First-principles data

Crystal & Space group & System & Theory & Result \\
\hline
Al5 As1 P1 Sb3 & Imm2 & (010) surface, thickness t = 6.3 Å & GGA-PBEsol & surface energy 0.73 J/m2 \\
In1 S1 Ti2 & R-3m & point defect Br$_{S}$, dopant: Br, 25% & r2SCAN+SOC & density of states within about 0.4 eV of the Fermi level 0.828 states/eV per atom \\
Ba1 Mg1 Pd1 Sr1 & R3m & (11-20) surface, thickness t = 4.6 Å & AM05 & surface energy 0.52 J/m2 \\
N3 Sc2 Y1 & P4/nmm & - & MACE-MPA-0 (machine-learned potential) & lowest optical phonon at the zone centre (negative if imaginary) 117.2 cm⁻¹ \\